Calculated properties

When a free-standing wurtzite (P6_3mc) AlN(10-10) slab with 6 cation layers (p(3×2), clean surfaces, 1 Sc on Al sites per 92 Å², dopants one cation layer below the surface) is calculated with r2SCAN on r2SCAN+rVV10 geometries (remark: not checked against measurements), the solution energy (taking up rock-salt ScN and giving off wurtzite AlN) is 1.104 eV per Sc and the change on doping in the vacuum-level step (face near the dopants minus far face) is -0.11 eV.